Computed values

According to PBEsol, rutile TiO2 [P42/mnm] (+0.5% biaxial strain in the (001) plane) has a calculated band gap of 1.9 eV. When unstrained TiO2 (rutile, P42/mnm) is measured, the band gap is 3.0 eV (bulk).
At the EAM (force field) level, rhombohedral Ag2Al2Cu [No. 160] (remark: without LO-TO splitting) shows a highest zone-center phonon of 284 cm⁻¹.